Simulation summary

| formula | space group | functional | density of electronic states g(E) within roughly 0.2 eV on either side of the Fermi level [states/eV per atom] |
|---|---|---|---|
| Mo<sub>2</sub>RhAg<sub>5</sub> | #38 | GGA-PBEsol | 0.979 |